Calculations on Ar bound to a monovacancy in Ru (ruthenium metal) in P6$_3$/mmc (vacancies in equilibrium, under 1 bar of Ar, if no compound forms) with RPBE on rescaled r2SCAN geometries (remark: not checked against measurements) yield a common logarithm of the equilibrium Ar-to-host atom ratio in solid solution at 100 °C of -127.0, a common logarithm of the equilibrium Ar-to-host atom ratio in solid solution at 400 °C of -73.1 and a common logarithm of the equilibrium Ar-to-host atom ratio in solid solution at 800 °C of -48.1.